CHOH on Ni(111)
functional: rev-vdW-DF2
q_Bader(ads): -0.23 e
ΔΦ upon adsorption (1 adsorbate per 0.85 nm²): -0.22 eV
highest harmonic vibrational frequency of the adsorbate: 3499 cm^-1

3-hexyne adsorbed on Ru(0001), with a full layer of H in fcc hollows, coverage 0.99 per nm², intact
functional: r2SCAN+rVV10
remark: at best metastable, as a reacted form is lower in r2SCAN+rVV10; a bond of the surface opens
total Bader charge summed over the adsorbate atoms, net of nuclear charge: -0.20 e
adsorbate-induced work function change: -0.92 eV

NF3 adsorbed on bare α-quartz SiO2(0001), closed by siloxane bridges, coverage 0.70 per nm², intact
functional: r2SCAN+rVV10
total Bader charge summed over the adsorbate atoms, net of nuclear charge: -0.01 e
vacuum level shift upon adsorption: -0.07 eV

H2O adsorbed on Ir(111) precovered with 13.6 F per nm², 1.03 nm² cell
functional: rev-vdW-DF2
q_Bader(ads): 0.26 e
change in work function due to adsorption: -0.47 eV
highest harmonic vibrational frequency of the adsorbate: 3202 cm^-1

Ru(EtCp)2 adsorbed on bare Rh(111), non-dissociative adsorption, θ = 1.01 nm⁻²
functional: r2SCAN+rVV10
remark: partly dissociated, with a bond stretched by over 18%
total Bader charge summed over the adsorbate atoms, net of nuclear charge: -0.04 e
adsorbate-induced work function change: -1.76 eV

Al(NMe2)3 adsorbed on hydroxylated anatase TiO2(001), with 4.7 terminal OH per nm², non-dissociative adsorption, θ = 0.78 nm⁻²
functional: r2SCAN+rVV10
remark: the real surface's reconstruction is left out; at best metastable, as a reacted form is lower in r2SCAN+rVV10
total Bader charge summed over the adsorbate atoms, net of nuclear charge: 0.43 e
vacuum level shift upon adsorption: -1.00 eV

MeCHO adsorbed on TiN(111), with a full layer of O in the places of the next N, and H on one O in three, non-dissociative adsorption, θ = 1.08 nm⁻²
functional: r2SCAN+rVV10
remark: an idealized termination
total Bader charge summed over the adsorbate atoms, net of nuclear charge: 0.01 e
adsorbate-induced work function change: -0.16 eV

1,3-dimethylimidazol-2-ylidene adsorbed on Si(100)-(2×1), with one OH and one H on each dimer, and every OH on the same side of the row, coverage 0.85 per nm², intact
functional: r2SCAN+rVV10
remark: at best metastable, as a reacted form is lower in r2SCAN+rVV10
total Bader charge summed over the adsorbate atoms, net of nuclear charge: 0.14 e
vacuum level shift upon adsorption: -1.22 eV

CCHCHCHCC adsorbed on Si-terminated tetragonal WSi2(112)
functional: rev-vdW-DF2
q_Bader(ads): -3.70 e
ΔΦ upon adsorption (1 adsorbate per 1.24 nm²): -0.39 eV
highest harmonic vibrational frequency of the adsorbate: 3030 cm^-1

H2O adsorbed on Ge(111), with one H on each top Ge atom, coverage 0.80 per nm², intact
functional: r2SCAN+rVV10
total Bader charge summed over the adsorbate atoms, net of nuclear charge: -0.01 e
vacuum level shift upon adsorption: -0.12 eV

SiF2CH3/MoSi2(10-11) (hexagonal phase, Si termination)
functional: rev-vdW-DF2
remark: some starts fell apart, so it may be short-lived
q_Bader(ads): 0.05 e
ΔΦ upon adsorption (1 adsorbate per 1.07 nm²): -0.05 eV
highest harmonic vibrational frequency of the adsorbate: 3032 cm^-1

Mo(CH2CHCCH2) adsorbed on Mo(110)
functional: rev-vdW-DF2
remark: a bond is so stretched that an adsorbate may be little more than its pieces; some starts fell apart, so it may be short-lived
q_Bader(ads): -1.37 e
ΔΦ upon adsorption (1 adsorbate per 1.12 nm²): -0.73 eV
highest harmonic vibrational frequency of the adsorbate: 3020 cm^-1